First-principles data

HSE06 hybrid DFT predicts that interstitial O near the interface of Si4O5N2 on Si(001) (5.0 Å into the amorphous Si4O5N2 from interface 2, bonded to 1 N + 1 Si at charge 0, bonded to 2 Si at charge -2) (remark: one site in one model; a metastable level; not converged with the cell's size; its depth differs with its charge; this method missed its lab check) has an ε_vert(-1→-2) − EV(Si) of 1.40 eV, an energy gained by relaxing the defect in charge state -2 from the geometry of charge state -1 of 0.99 eV and a 1D configuration coordinate offset ΔQ, charge states -1/-2 of 2.9 amu^½ Å. HSE06 hybrid DFT predicts that trivalent Si center back-bonded to two Si atoms and one O atom near the Si(001)/HfO₂ interface (0.6 Å into the Si from interface 2, the lower (001) face of Si against HfO2) (remark: one site in one model; this method failed its lab check; includes rebonding) has an ε_vert(-1→0) − EV(Si) of 0.41 eV, an energy gained by relaxing the defect in charge state 0 from the geometry of charge state -1 of 0.59 eV and a 1D configuration coordinate offset ΔQ, charge states 0/-1 of 4.9 amu^½ Å. HSE06 hybrid DFT predicts that a threefold-coordinated Si atom (Si_3≡Si•) near the interface of Al-doped HfO₂/SiO₂ on Si(001) (0.7 Å into the Si from interface 4, the lower (001) face of Si against SiO2) (remark: one site in one model; this method failed its lab check) has an ε_vert(+1→0) − EV(Si) of 0.35 eV, an energy gained by relaxing the defect in charge state 0 from the geometry of charge state +1 of 0.27 eV and a 1D configuration coordinate offset ΔQ, charge states +1/0 of 2.6 amu^½ Å. HSE06 hybrid DFT predicts that a Si dangling bond back-bonded to three Si atoms near the Al₂O₃/Si(001) interface (0.9 Å into the Si from interface 1, the upper (001) face of Si against Al2O3) (remark: one site in one model; this method failed its lab check) has an ε_vert(0→-1) − EV(Si) of 1.04 eV, an energy gained by relaxing the defect in charge state -1 from the geometry of charge state 0 of 0.45 eV, an ε_vert(-1→0) − EV(Si) of 0.03 eV, an energy gained by relaxing the defect in charge state 0 from the geometry of charge state -1 of 0.56 eV and a 1D configuration coordinate offset ΔQ, charge states 0/-1 of 3.3 amu^½ Å. HSE06 hybrid DFT gives a Si dangling bond (backed by three Si, a model of the Pb1 centre) near the interface of SiO₂/Si(001) (model 3) (1.1 Å into the Si from interface 1) (remark: one site in one model; this method failed its lab check) an ε_vert(+1→0) − EV(Si) of 0.46 eV, an energy gained by relaxing the defect in charge state 0 from the geometry of charge state +1 of 0.34 eV, an ε_vert(0→+1) − EV(Si) of -0.07 eV, an energy gained by relaxing the defect in charge state +1 from the geometry of charge state 0 of 0.19 eV and a 1D configuration coordinate offset ΔQ, charge states +1/0 of 2.9 amu^½ Å. HSE06 hybrid DFT gives an interstitial H atom near the interface of a Si₃N₄ layer on Si(001) (0.3 Å into the Si from interface 2, bonded to 1 N at charge +1, bonded to 1 Si at charge -1) (remark: one site in one model; a metastable level; the H stays a proton, with its electrons on the stack's own atoms; this method missed its lab check; includes rebonding) an ε_vert(0→+1) − EV(Si) of 0.26 eV, an energy gained by relaxing the defect in charge state +1 from the geometry of charge state 0 of 0.59 eV and a 1D configuration coordinate offset ΔQ, charge states +1/0 of 5.6 amu^½ Å. HSE06 hybrid DFT predicts that an O vacancy near the interfaces of Hf₀.₅Zr₀.₅O₂ over SiO₂ on Si(001) (0.9 Å into the amorphous Hf0.5Zr0.5O2 from interface 3, the second interface of SiO2 with Hf0.5Zr0.5O2, at a site bonded to 1 Si + 2 Zr) (remark: one site in one model; one charge is only metastable; the glass itself may hold the carrier; this method missed its lab check) has an ε_vert(-1→0) − EV(Si) of 0.30 eV, an energy gained by relaxing the defect in charge state 0 from the geometry of charge state -1 of 1.01 eV and a 1D configuration coordinate offset ΔQ, charge states 0/-1 of 3.7 amu^½ Å.